A two-dimensional crystal of zinc gallium sulfide ZnGa2S4 was studied in r2SCAN+D4, where its computed largest energy gap near the Fermi level equals 1.788 eV and its computed highest occupied to lowest unoccupied eigenvalue gap equals 1.788 eV.

A (111) slab of Zr (ca. 10 Å thick, outermost zirconium exchanged for titanium) was studied in RPBE, where its work function equals 3.7 eV.

Within DFT-LDA, Ga4In4AsP3Sb4 (P3m1, trigonal) (remark: doubtful: it includes the strain energy of another functional's geometry) is found to have a formation energy from the elements of -0.1 eV per atom.

The (100) surface of YSc2InN4 (I4/mmm) (9.3 Å film) was studied in DFT (PBEsol), where its average nearest-neighbor distance equals 2.221 angstrom, its film thickness (nucleus to nucleus) equals 7.186 angstrom and its minimum atomic pair distance r_min equals 2.145 angstrom.

Within DFT (PBEsol), L12 Ni3Mn(111) surface (Pm-3m, cubic) (8.1 Å thick film) is found to have an average nearest-neighbor distance of 2.446 angstrom, a film thickness (nucleus to nucleus) of 6.188 angstrom and a minimum atomic pair distance r_min of 2.440 angstrom.

Within DFT (PBEsol), a (010)-oriented surface of tin oxide SnO2 (Pbca, orthorhombic) (14.5 Å thick film) is found to have an average nearest-neighbor distance of 2.023 angstrom, a film thickness (nucleus to nucleus) of 14.21 angstrom and a minimum atomic pair distance r_min of 1.969 angstrom.

Within DFT-LDA, rutile VO2(100) surface (4.6 Å thick film) (remark: doubtful: it includes the strain energy of another functional's geometry) is found to have a surface energy σ of 1.1 J/m2.

the titanium chromium silicide TiCr2Si6 (C222, orthorhombic) was studied in rVV10 (remark: doubtful: it includes the strain energy of another functional's geometry), where its formation energy from the elements equals -0.2 eV per atom.

Within r2SCAN meta-GGA, a N-on-O substitution in sodium rhenium oxide NaReO4 (I4_1/a, tetragonal) (12.5% N substitution) is found to have a cell parameter a of 5.320 angstrom, a lattice parameter c of 11.74 angstrom, an avg. dopant–NN distance of 1.799 angstrom and a volume change per atom of 0.835 %.

As substituting for Si (site 2 of 3) in CSi7 (R3) (1 in 28) was studied in DFT (PBEsol), where its D(E) averaged from about 0.4 eV below to about 0.4 eV above EF equals 0.216 states/eV per atom.

Within r2SCAN meta-GGA, a Hf-on-Ti substitution in strontium titanium tantalum oxide Sr2TiTaO6 (P4/mmm, tetragonal) (1 in every 4 substituted) is found to have a cell parameter a of 4.006 angstrom, a lattice parameter c of 8.016 angstrom, an average bond length at the dopant site (6 nearest neighbors) of 2.043 angstrom and a volume change per atom of 1.669 %.

Within HSE06@PBE, Sn2GeSe6 (C2/m, monoclinic) is found to have a computed minimum direct band gap of 0.855 eV.

A sheet of Sn3SSe5 (R3) (1 layer) was studied in HSE06@PBE (remark: doubtful), where its valence band maximum below the vacuum level equals 6.5 eV.

An As-on-Si substitution (site 4 of 6) in Ge2Si3 (Cm, monoclinic) (1 in every 18 substituted) was studied in PET-OMAD-S (machine-learned potential), where its energy of substitution equals 0.4 eV.

A neutral Cu interstitial in rock-salt MgSe (Fm-3m) (54-atom cell, Se-rich) was studied in DFT (PBE), where its defect formation enthalpy ΔHf equals 1.8 eV.

Within DFT (PBEsol), a (010)-oriented surface of gold oxide Au2O3 (Fdd2, orthorhombic) (6.5 Å thick film) is found to have a valence band maximum below the vacuum level of 6.2 eV.